Computed values

crystal & space group & case & functional & result \\
\hline
orthorhombic Mo3V2Ta3 & Immm, No. 71 & (010)-oriented surface, film thickness 4.5 Å & DFT (r2SCAN) & surface energy 2.84 J m⁻² \\
CuCdGaS3 & Cm & - & HSE12s & theoretical min. direct gap 1.635 eV \\